Calculated properties

compound  system  theory  remark  net spin magnetisation per cell [Bohr magnetons]  largest single-site spin moment (m_max) [Bohr magnetons]
wurtzite silicon carbide  substitutional Sb impurity at the Si site (Sb(Si)), under -0.75% of biaxial strain in the (0001) plane, 25% Sb  DFT-LDA  doubtful  0.000  0.000